We ran transition-state theory on rev-vdW-DF2//r²SCAN+rVV10 on the reaction O-[C3H9Si]* + Ru(EtCp)2 → O-Ru(EtCp)* + [C3H9Si]EtCp (Ru(EtCp)2 = bis(ethylcyclopentadienyl)ruthenium) at a full inhibitor layer of (dimethylamino)trimethylsilane (bound by SiMe3(NMe2) + H* → SiC3H9* + C2H7N; 2.8 per nm²) on amorphous SiO2 with 4.1×10¹⁴ OH/cm² (1.45 nm² cell, gas at 10 Pa) (remark: not checked against measurements; from a constrained structure, not a true saddle; one patch of a glass that a learned potential made; the final products' energy is unknown; the slab has a lower form; with estimated vibrations) and found that its log10 of the net rate per site in s⁻¹, ignoring competing reactions (150 °C) is -55.9, its log10 of the net rate per site in s⁻¹, ignoring competing reactions (250 °C) is -45.8 and its log10 of the net rate per site in s⁻¹, ignoring competing reactions (350 °C) is -39.0.